First-principles data

Si₂Se₃S (C2) was studied in r2SCAN, where its hole effective mass m_h* harmonically averaged over directions equals 1.018 m0, its G_VRH equals 18.38 GPa, its Hill-averaged Young's modulus equals 44.58 GPa, its highest phonon frequency at q = 0 for the cell used in the calculation equals 503.1 1/cm, its ΔH_mix relative to SiS₂ (I4̄2d) and SiSe₂ (I4̄2d) equals 5.441 meV/atom and its Poisson's ratio (Hill) equals 0.213. Cs2InGaSe4 (C2) was studied in PET-MAD-S 1.6 (machine-learned potential), where its bulk modulus K equals 13 GPa. Nb₄CN₃ (Pm) was studied in TM, where its electronic DOS in a window of about ±0.2 eV centered on the Fermi energy equals 0.448 states/eV per atom. Within SevenNet-l3i5 (machine-learned potential), Cs₂RbNa₃As₂ (R3̄m) is found to have a bulk modulus K of 12 GPa. CoPdAgIn (Pmmm) (+4.5% shear strain between [001] and [010]) was studied in PBEsol (remark: doubtful: it relaxed to a cell whose proportions differ from the given one's by over 8%), where its electronic DOS in a window of about ±0.2 eV centered on the Fermi energy equals 0.959 states/eV per atom, its average Fermi velocity equals 1.979 10⁵ m/s, its degree of spin polarisation around E_F equals -72.40 %, its largest on-site spin moment equals 1.214 μB, its strain energy E_s equals 5.386 meV/atom and its shear stress component equals 2.480 GPa. Hf₃S₂Se₃Te (P3m1) (-2.4% biaxial strain in the (0001) plane) was studied in HSE06+D3(BJ), where its computed energy band gap equals 0.00 eV. Ti2PdIn (P4/mmm) was studied in SevenNet-l3i5 (machine-learned potential), where its lowest zone-center optical phonon frequency (negative if imaginary) equals 79.43 1/cm. Within PBEsol, Mg₆Zr₂NbPb₃ (C2/m) is found to have a lowest zone-center optical phonon frequency (negative if imaginary) of 68.16 1/cm. Within r2SCAN, In₂AlAs₂Bi (Cm) (remark: without LO-TO splitting) is found to have a highest-frequency Γ mode without LO–TO splitting of 340 1/cm. Sc₂AsTe (C2/m) was studied in HSE03, where its computed energy band gap equals 0.00 eV. Within WC, In2GaP2Sb (Cm) (remark: doubtful: it includes the strain energy of another functional's geometry) is found to have a formation energy per atom of -0.17 eV/atom. Ti₂Co₃NiAl₆ (I4mm) (at 3 GPa) was studied in PBEsol, where its computed energy band gap equals 0.00 eV.